Computed values

With r2SCAN+rVV10, we obtain for SrSnTe2 (No. 14) a formation energy of -1.14 eV per atom.